Q: What does r2SCAN meta-GGA give for rhombohedral Rh4SbSc3 (R-3m, #166)?
A: The lightness in the CIE L*a*b* color space is 72, the CIE a* is -5, the CIELAB b* (+ yellow, − blue) is 9 and the C* is 10.

Q: What does r2SCAN meta-GGA give for monoclinic Ca2GePd (P21/m, #11)?
A: The lightness in the CIE L*a*b* color space is 75, the CIE a* is 3, the CIELAB b* (+ yellow, − blue) is 12 and the C* is 12.

Task: estimate the r2SCAN meta-GGA result for La2Pd3Ge4Si (P-4m2).
Answer: lightness in the CIE L*a*b* color space 78, CIE a* 0.00, CIELAB b* (+ yellow, − blue) 3 and C* 3

Q: What does r2SCAN meta-GGA give for orthorhombic Ag6Au6Ba (Immm, #71)?
A: The lightness in the CIE L*a*b* color space is 88, the CIE a* is -2, the CIELAB b* (+ yellow, − blue) is 16 and the C* is 16.

Q: What does r2SCAN meta-GGA give for trigonal GeS2Y3 (P-3m1, #164)?
A: The lightness in the CIE L*a*b* color space is 65, the CIE a* is 2, the CIELAB b* (+ yellow, − blue) is 6 and the C* is 6.

Task: estimate the r2SCAN meta-GGA result for orthorhombic BiF8Sr2 (Immm, #71).
Answer: lightness in the CIE L*a*b* color space 28, CIE a* 4, CIELAB b* (+ yellow, − blue) 1 and C* 4

Q: What does r2SCAN meta-GGA give for cubic SSe3Y4 (Pm-3m, #221)?
A: The lightness in the CIE L*a*b* color space is 85, the CIE a* is -1, the CIELAB b* (+ yellow, − blue) is 44 and the C* is 44.

Task: estimate the r2SCAN meta-GGA result for Y6Pd2Au (Immm).
Answer: lightness in the CIE L*a*b* color space 80, CIE a* 0.00, CIELAB b* (+ yellow, − blue) 4 and C* 4

Task: estimate the r2SCAN meta-GGA result for monoclinic ClP5Sc6 (C2/m, #12).
Answer: lightness in the CIE L*a*b* color space 66, CIE a* 0.00, CIELAB b* (+ yellow, − blue) -3 and C* 3

Q: What does r2SCAN meta-GGA give for orthorhombic AlHf2Ni2 (Cmmm, #65)?
A: The lightness in the CIE L*a*b* color space is 76, the CIE a* is 3, the CIELAB b* (+ yellow, − blue) is 1 and the C* is 3.

Task: estimate the r2SCAN meta-GGA result for MgRh2P (Cmcm).
Answer: lightness in the CIE L*a*b* color space 70, CIE a* 1, CIELAB b* (+ yellow, − blue) -1 and C* 1

Q: What does r2SCAN meta-GGA give for tetragonal Rh4SiZn3 (I4/mmm, #139)?
A: The lightness in the CIE L*a*b* color space is 76, the CIE a* is -2, the CIELAB b* (+ yellow, − blue) is -1 and the C* is 2.

Q: What does r2SCAN meta-GGA give for orthorhombic In6LaNi3 (Pmmn, #59)?
A: The lightness in the CIE L*a*b* color space is 78, the CIE a* is 1, the CIELAB b* (+ yellow, − blue) is 1 and the C* is 1.

Q: What does r2SCAN meta-GGA give for Zr3Ni7P4 (C2/m)?
A: The lightness in the CIE L*a*b* color space is 76, the CIE a* is 1, the CIELAB b* (+ yellow, − blue) is 3 and the C* is 3.

Q: What does r2SCAN meta-GGA give for ZrFe5 (P6/mmm)?
A: The lightness in the CIE L*a*b* color space is 80, the CIE a* is 2, the CIELAB b* (+ yellow, − blue) is 4 and the C* is 5.

Q: What does r2SCAN meta-GGA give for orthorhombic CoRhRuV (Pmmm, #47)?
A: The lightness in the CIE L*a*b* color space is 88, the CIE a* is 0.00, the CIELAB b* (+ yellow, − blue) is 0.00 and the C* is 1.

Q: What does r2SCAN meta-GGA give for cubic B12CaSr (Fm-3m, #225)?
A: The lightness in the CIE L*a*b* color space is 62, the CIE a* is -3, the CIELAB b* (+ yellow, − blue) is -5 and the C* is 6.

Q: What does r2SCAN meta-GGA give for Co5Ga3 (Cmmm)?
A: The lightness in the CIE L*a*b* color space is 76, the CIE a* is 2, the CIELAB b* (+ yellow, − blue) is 5 and the C* is 6.

Q: What does r2SCAN meta-GGA give for tetragonal Fe4RuV5 (P4/mmm, #123)?
A: The lightness in the CIE L*a*b* color space is 76, the CIE a* is 1, the CIELAB b* (+ yellow, − blue) is -3 and the C* is 3.

Q: What does r2SCAN meta-GGA give for monoclinic Mg3Ni2Y4 (P2/m, #10)?
A: The lightness in the CIE L*a*b* color space is 78, the CIE a* is 2, the CIELAB b* (+ yellow, − blue) is 4 and the C* is 4.

Q: What does r2SCAN+rVV10 give for Tl5Ca3Cl12 (P-62m)?
A: The lightness in the CIE L*a*b* color space is 35, the CIE a* is -3, the CIELAB b* (+ yellow, − blue) is -5 and the C* is 6.

Task: estimate the r2SCAN meta-GGA result for rhombohedral InLa3Ni8 (R3m, #160).
Answer: lightness in the CIE L*a*b* color space 79, CIE a* 1, CIELAB b* (+ yellow, − blue) 3 and C* 3

Q: What does r2SCAN meta-GGA give for orthorhombic Ni3Sr3Zn (Cmcm, #63)?
A: The lightness in the CIE L*a*b* color space is 76, the CIE a* is 2, the CIELAB b* (+ yellow, − blue) is 0.00 and the C* is 2.

Q: What does r2SCAN meta-GGA give for rhombohedral Pt3Sc4Zn (R-3m, #166)?
A: The lightness in the CIE L*a*b* color space is 71, the CIE a* is 10, the CIELAB b* (+ yellow, − blue) is 24 and the C* is 26.

Task: estimate the r2SCAN meta-GGA result for cubic InNiPdPt (F-43m, #216).
Answer: lightness in the CIE L*a*b* color space 78, CIE a* -4, CIELAB b* (+ yellow, − blue) 0.00 and C* 4

Q: What does r2SCAN meta-GGA give for rhombohedral AuCoGe2 (R-3m, #166)?
A: The lightness in the CIE L*a*b* color space is 78, the CIE a* is -1, the CIELAB b* (+ yellow, − blue) is -1 and the C* is 2.

Task: estimate the r2SCAN meta-GGA result for orthorhombic Al9Cu2Y3 (Immm, #71).
Answer: lightness in the CIE L*a*b* color space 81, CIE a* 0.00, CIELAB b* (+ yellow, − blue) 2 and C* 2

Q: What does r2SCAN meta-GGA give for tetragonal B2Ir5Mg2Nb (P4/mbm, #127)?
A: The lightness in the CIE L*a*b* color space is 75, the CIE a* is 2, the CIELAB b* (+ yellow, − blue) is 1 and the C* is 2.

Q: What does r2SCAN meta-GGA give for NiCu5Zn2 (P4/mmm)?
A: The lightness in the CIE L*a*b* color space is 87, the CIE a* is 1, the CIELAB b* (+ yellow, − blue) is 8 and the C* is 8.

Task: estimate the r2SCAN meta-GGA result for Au7Ge (Fm-3m).
Answer: lightness in the CIE L*a*b* color space 85, CIE a* 5, CIELAB b* (+ yellow, − blue) 13 and C* 14

Task: estimate the r2SCAN meta-GGA result for cubic AlIrV6 (Pm-3, #200).
Answer: lightness in the CIE L*a*b* color space 83, CIE a* -1, CIELAB b* (+ yellow, − blue) 1 and C* 1

Q: What does r2SCAN meta-GGA give for orthorhombic Al5Cu6Y (Fddd, #70)?
A: The lightness in the CIE L*a*b* color space is 81, the CIE a* is 0.00, the CIELAB b* (+ yellow, − blue) is 1 and the C* is 1.